Task: estimate the r²SCAN+rVV10 result for Tl₃Bi₂NpSe₆ in #12.
Answer: largest on-site spin moment (sphere-integrated) 3.72 μB

Task: estimate the r²SCAN result for Ti₈Co₃Ag in #123.
Answer: shear modulus 71.5 GPa, elastic modulus 182 GPa, Poisson coefficient 0.27, ρ_calc 6.12 g/cm3, modulus of hydrostatic compression 133 GPa and universal anisotropy index A^U 0.34

Task: estimate the r²SCAN result for ZrMn₂Ga₄ in #139.
Answer: elastic stiffness constant C11 198 GPa, elastic stiffness constant C12 89.5 GPa, elastic stiffness constant C13 28.4 GPa, elastic stiffness constant C33 196 GPa, elastic stiffness constant C44 53.3 GPa and elastic stiffness constant C66 89.7 GPa

Task: estimate the r²SCAN+rVV10 result for Bi2SbAs in R3m.
Answer: shear modulus 12.7 GPa, elastic modulus 33.7 GPa, Poisson coefficient 0.32, ρ_calc 7.99 g/cm3, modulus of hydrostatic compression 28.4 GPa and universal anisotropy index A^U 2.4